At the DFT-PBE level, the (001) NiIrGe surface (No. 129) (6.1 Å slab) (remark: doubtful: it includes the strain energy of another functional's geometry) shows a surface energy σ of 1.40 J m⁻².
At the DFT-PBE level, the (110) surface plane of zinc monoselenide (ZnSe) (4.1 Å slab) shows a surface energy σ of 0.24 J m⁻². In the lab, it shows a surface energy of 0.6 J/m² ((110) face, fracture energy, fracture experiments).
According to DFT-PBE, the (100) surface of BaSeO4 (Pnma) (9.2 Å film) has a surface energy σ of 0.42 J m⁻².
At the PET-OMAD-S (machine-learned potential) level, the (100) Ti₂CSi surface (No. 44) (4.4 Å slab) shows a surface energy σ of 2.34 J m⁻².
According to revPBE, the (010) surface of FeNiB2 (Pmn21) (5.1 Å film) (remark: doubtful: it includes the strain energy of another functional's geometry) has a surface energy σ of 2.40 J m⁻².
At the DFT-PBEsol level, the (100) surface of Mn2CuSn (Ama2) (6.4 Å film) shows a surface energy σ of 1.46 J m⁻².
According to MACE-MPA-0 (machine-learned potential), the (110) surface of RuFe (Pm-3m) (6.3 Å film) has a surface energy σ of 2.17 J m⁻².
At the DFT-PBEsol level, the (100) surface of CGeSi4 (Imm2) (5.4 Å film) shows a surface energy σ of 1.24 J m⁻².